{"formula": "β-Si3N4", "case": "V_{N}-Hf_{Si} pair, charge 0, spin 1/2, on the N site with 3 Si at a mean 1.73 Å, about Cs symmetry, nucleus: N with 3 Si at 1.72 to 1.75 Å, 3.52 Å from the atom with the most spin, mean of 2 alike", "xc": "r2SCAN on HSE06 geometries", "remark": "in a test radical the isotropic part was over 25% off the all-electron value", "isotropic ¹⁴N hyperfine coupling a [MHz]": 13.1, "axial ¹⁴N hyperfine coupling b (A∥ = a + 2b) [MHz]": 2.26}
{"formula": "wurtzite GaN", "case": "Rh_{i} center, charge 0, spin 1/2, about C1 symmetry, nucleus: N with 3 Ga at 1.85 to 2.10 Å and 1 Rh at 1.92 Å, 1.92 Å from the atom with the most spin", "xc": "DD-PBE0 on HSE06 geometries", "isotropic ¹⁴N hyperfine coupling a [MHz]": 9.05, "axial ¹⁴N hyperfine coupling b (A∥ = a + 2b) [MHz]": 12.9, "net spin on the atom (in its Voronoi cell) [electrons]": 0.251}